Simulation summary

Crystal & Symmetry & Case & Method & Remark & Result & observed \\
\hline
InGaAlN3 & Cm & (010) plane strained biaxially by +1.6% & PBEsol & - & strain-induced change in total energy 6.641 meV per atom; average in-plane stress (tensile positive) 5.709 GPa & - \\
Ag2HgGeS3Te & Cm & (001) plane strained biaxially by -1.5% & PBEsol & - & lowest optical phonon frequency at Γ (imaginary shown as negative) 22.14 cm⁻¹ & - \\
Li2TlSbO4 & I-42m & fixed Li2TlAsO4 cell & GAM & without LO-TO splitting & maximum zone-center phonon frequency (no LO-TO splitting) 714 cm⁻¹ & - \\
Pt3Ag & Cmmm & - & LDA & - & mean density of states in a window of roughly ±0.2 eV centred on EF 0.852 states/eV per atom; mean Fermi speed 4.940 10⁵ m/s & - \\
B7P2As3Sb2 & R3m & - & PET-MAD-S 1.6 (machine-learned potential) & without LO-TO splitting & maximum zone-center phonon frequency (no LO-TO splitting) 800 cm⁻¹ & - \\
kesterite CdAg2SnS4 & - & - & WC & - & hole conductivity effective mass (directional harmonic mean) 0.254 m_e & - \\
InGa2S2Se & Cm & - & rVV10 & - & G_Hill 13.65 GPa; isotropic Young's modulus in the Voigt–Reuss–Hill (VRH) scheme 35.13 GPa; highest Γ-point phonon frequency of the simulation cell 316.4 cm⁻¹; Poisson's ratio νH in the Hill approximation 0.287; hole conductivity effective mass (directional harmonic mean) 0.565 m_e & - \\
SnGe5 & Imm2 & +3% biaxial strain in the (010) plane & LDA & - & lowest optical phonon frequency at Γ (imaginary shown as negative) 67.13 cm⁻¹ & - \\
MnAl (manganese aluminum) & P4/mmm & pressurized to 5 GPa & HISS & doubtful & V/N 14.5 Å³/atom & - \\
Cs2KAlH6 & Fm-3m & - & r²SCAN & doubtful & hole conductivity effective mass (directional harmonic mean) 7.209 m_e & - \\
TaNi4 & I4/m & - & EAM (force field) & - & G_Hill 84.10 GPa; isotropic Young's modulus in the Voigt–Reuss–Hill (VRH) scheme 222.3 GPa; elastic modulus C11 294.3 GPa; elastic modulus C12 141.5 GPa; elastic modulus C13 178.0 GPa; elastic modulus C33 293.1 GPa & - \\
MgTaPt6 & Cmmm & - & PBEsol & - & calculated energy gap 0.00 eV & - \\
RuSi & Pnma & - & r²SCAN & - & V/N 13.4 Å³/atom & - \\
Cs2RbGaF6 & Fm-3m & - & GW (G₀W₀@r2SCAN) & - & calculated energy gap 10.10 eV & - \\
Sn3SSe2 & C2/c & - & PBEsol & - & G_Hill 31.16 GPa; isotropic Young's modulus in the Voigt–Reuss–Hill (VRH) scheme 79.11 GPa; Poisson's ratio νH in the Hill approximation 0.269; aggregate compressional wave velocity VP 4.073 km/s; polycrystalline shear wave velocity 2.288 km/s; Debye temperature (elastic) 257.9 K & - \\
IrPb & Cmcm & - & r²SCAN & - & calculated energy gap 0.00 eV & - \\
MgTiO3 (magnesium titanate) & Cmc21 & - & RPA@r2SCAN & - & enthalpy of formation -3.11 eV per atom & MgTiO3 (geikelite, R-3): formation enthalpy -1572.8 kJ/mol (298.15 K) \\
Cd3Hg2STe4 & Imm2 & - & PBEsol & - & V/N 32.2 Å³/atom & - \\
Fr2MoOI5 & I4mm & - & HSE06 & not the ground state & largest local magnetic moment (spin contribution) 0.472 Bohr magnetons & - \\
K3NaMoWO8 & P3m1 & under uniaxial strain of +1% in the [11-20] direction & HSE06 & doubtful: the cells may differ in a second way, such as a distortion that only some of them made, so their differences needn't come from the stated change & calculated energy gap 6.28 eV & - \\
SnPt2Se6 & C2/m & - & optB88-vdW & doubtful: the gap is so narrow that the bands may be inverted & hole conductivity effective mass (directional harmonic mean) 0.323 m_e & - \\
Sr2LaNbO6 & I4/m & - & AM05 & - & effective mass of electrons 0.90 m_e & - \\
PbGe9 & Cm & - & HSE12s & - & V/N 24.4 Å³/atom & - \\
Ba2AgCu & R3m & (11-20) plane strained biaxially by -1% & MACE-MPA-0 (machine-learned potential) & - & strain-induced change in total energy 0.648 meV per atom; average in-plane stress (tensile positive) -0.266 GPa & - \\